First-principles data

Task: estimate the rev-vdW-DF2 result for atomic H on the (110) facet of RhAl terminated by both Al and Rh, precovered with 4.9 AlCl per square nanometre (surface cell area 1.01 nm²).
Answer: closest H(ads)–Rh(surf) contact 1.83 angstrom and closest H(ads)–Al(surf) contact 2.02 angstrom